Computed values

When the V_Cu^0 defect (next to 8 Cu and 4 Ni) in NiCu4 (I4/mmm, tetragonal) (simulation box of 25 atoms) is calculated with HISS, the N(E) within ~0.4 eV of EF is 0.291 states/eV per atom.

When the V_Y^0 defect in YNi4Sb2 (P4_2/mnm, tetragonal) (28 atoms per supercell, pure elements as reference) is calculated with HSE06 (remark: doubtful: it includes the strain energy of another functional's geometry), the defect formation energy is 3.11 eV.

We ran rev-vdW-DF2 on a 2D form of ordered W0.5Mo0.5Te2 (Cmm2, orthorhombic) (3-layer stack) and found that its CBM depth below vacuum is 3.79 eV.

We ran PET-OMat-S (machine-learned potential) on Cu9Al2In (Immm, orthorhombic) and found that its transverse wave speed cT in a polycrystalline solid is 2.071 km s⁻¹ and its θD^el is 295.6 K.

When a neutral Bi-on-Ga antisite in Sc10Ga3Bi3 (P-62m) (32-atom cell) is calculated with PBEsol, the N(E) within ~0.4 eV of EF is 0.803 states/eV per atom.

We ran r2SCAN+SOC on NbAuAl (100) (I4mm, tetragonal) (film thickness 8.9 Å) and found that its N(E) within ~0.2 eV of EF is 0.555 states/eV per atom.

When ordered Ta0.5Nb0.5W (110) (P4/mmm, tetragonal) (film thickness 4.5 Å) is calculated with HSE06 (remark: doubtful: it includes the strain energy of another functional's geometry), the surface energy per unit area is 3.18 J/m^2.

We ran HSE06 on Sc3Sb2Te (010) (C2/m, monoclinic) (film thickness 12.3 Å) and found that its theoretical VBM–CBM gap is 0.00 eV.

When ZnInGa (C2/m, monoclinic) is calculated with HSE06 (remark: doubtful: it includes the strain energy of another functional's geometry), the ΔHf is 0.06 eV per atom.

When TiNbSi4 (C2/m, monoclinic) is calculated with r2SCAN, the volume per atom is 14.6 Å³ per atom.

We ran HSE06 on Au substituting for Nb (5-fold site) in Ba2Nb5O9 (P4/mmm) (1 in 10) and found that its N(E) within ~0.4 eV of EF is 0.085 states/eV per atom.

When the S_C defect (site 1 of 3) in Hf3Zr2C3N2 (Cm, monoclinic) (substitution level 1/9) is calculated with PBEsol, the N(E) within ~0.4 eV of EF is 0.214 states/eV per atom.

When the O_i^0 defect in Ca4MgAg3 (P4/mmm, tetragonal) (32 atoms per supercell, pure elements as reference) is calculated with r2SCAN+D3(BJ)-ATM, the defect formation energy is -5.18 eV.

When RbBaHgBi (F-43m, cubic) is calculated with r2SCAN, the direction-averaged hole mass mh (harmonic mean) is 0.406 m₀.

When the (11-20) surface of Ti2In2N (R-3m) (6.2 Å film) is calculated with r2SCAN, the surface energy per unit area is 1.32 J/m^2.

We ran PBEsol on BaPdSn (001) (P2_13, cubic) (film thickness 14.2 Å) and found that its work function is 3.35 eV.

When the In_As^0 defect (next to 4 In) in In7GaP6As2 (Pm, monoclinic) (32 atoms per supercell, pure elements as reference) is calculated with r2SCAN+D3(BJ) (remark: doubtful), the defect formation energy is 2.39 eV.

We ran PBEsol on the (101) surface of KGaPo2 (I4/mcm) (8.2 Å film) and found that its surface energy per unit area is 0.29 J/m^2.

When the C_i^0 defect in Zr4NiS8 (C2/m, monoclinic) (26 atoms per supercell, pure elements as reference) is calculated with HSE06 (remark: doubtful: it includes the strain energy of another functional's geometry), the defect formation energy is 5.59 eV.

When the Se_Si^0 defect in Na2BaSiSe4 (I-42m, tetragonal) (simulation box of 32 atoms) is calculated with HSE03, the theoretical largest spacing between adjacent energy levels near the Fermi level is 1.611 eV and the theoretical electronic gap between occupied and empty levels is 1.611 eV.

When HgZn4S3Se2 (010) (Imm2, orthorhombic) (film thickness 7.9 Å) is calculated with HSE06, the theoretical VBM–CBM gap is 2.47 eV.

We ran r2SCAN+rVV10 on the V_Al^0 defect (site 2 of 2) in InGa5Al2N8 (P-42m, tetragonal) (simulation box of 32 atoms) and found that its theoretical largest spacing between adjacent energy levels near the Fermi level is 0.553 eV and its theoretical electronic gap between occupied and empty levels is 0.000 eV.

When GeC (11-20) (P-6m2, hexagonal) (film thickness 8.0 Å) is calculated with HSE06, the work function is 4.99 eV.

We ran LDA on TiPSe (Immm, orthorhombic) and found that its theoretical VBM–CBM gap is 0.00 eV.